Mn2F7 (space group Cmmm) / r2SCAN+U / calculated band-gap energy 0.65 eV
Hg2TeI2 (space group I-42d, No. 122) / HSE06 / calculated band-gap energy 0.90 eV
NiGaF5 (space group C2221, No. 20) / r2SCAN+U / calculated band-gap energy 5.17 eV
BiAlRuTe5 (space group Cm, No. 8) / r2SCAN+rVV10 / calculated band-gap energy 0.41 eV
ZnHfN (space group Pc, No. 7) / r2SCAN / calculated band-gap energy 0.00 eV
Li2Zn3P2H2 (space group P42/nmc, No. 137) / r2SCAN / calculated band-gap energy 0.99 eV
GaS2 (space group P-4m2, No. 115) / r2SCAN+rVV10 / calculated band-gap energy 0.40 eV
SrMn3O4 (space group I-42m, No. 121) / r2SCAN+U / calculated band-gap energy 1.00 eV